When Sr2SCl2 in C2/m is calculated with rVV10, the calculated band gap is 3.64 eV. We ran HSE06 on LaNiAu₂ (010) in Cmcm (t_film = 14.6 Å) and found that its calculated band gap is 0.00 eV. We ran r2SCAN on Mg4SiGe in P4/mmm and found that its calculated band gap is 0.32 eV. When Hf2ZrNbN4 in P-6m2 is calculated with r2SCAN+SOC, the calculated band gap is 0.00 eV. When WCo₂Ni (100) in I4/mmm (t_film = 3.6 Å) is calculated with r2SCAN, the calculated band gap is 0.00 eV. We ran PBEsol on a thin (010)-oriented layer of ScAsTe (ca. 8 Å thick, in the ordered crystal's own setting, outermost As sites occupied by Sb) and found that its calculated band gap is 0.00 eV. We ran HISS on CaCuBi (010) in Pnma (t_film = 9.2 Å) and found that its calculated band gap is 0.43 eV. When Sc₆AlGaO₂ in Fmmm is calculated with HSE03, the calculated band gap is 0.00 eV.